Compound  System  Functional  Remark  Result
OH-covered a-SiO2 with 4.1 OH nm⁻²  reaction O-SiH2(NEt2)* + H2O → O-SiH2(OH)* + HNEt2 (co-reactant's ligand exchange; following O-H* + SiH2(NEt2)2 → O-SiH2(NEt2)* + HNEt2; the grafted Si is bonded to one O of the surface), in-plane supercell area 1.45 nm²  r²SCAN+rVV10  one patch of a glass that a learned potential made  new Si-O bond length in the product 1.66 Å
Si0.5Ge0.5(100)-(2×1) with one H per dimer atom  etch step (*Ge)2(*GeH)SiH + H2O2(g) → (*Ge)2SiH(OH) + *GeH(OH) (H2O2 breaking the Si-Ge dimer bond), one Si at the site coordinated before the step to H at 1.49 Å and Ge at 2.38, 2.39 and 2.44 Å, 1.22 nm² simulation cell  r²SCAN+rVV10  one random arrangement of the alloy  d(Si–O) of the new bond in the product 1.62 Å; d(Ge–O) of the new bond in the product 1.83 Å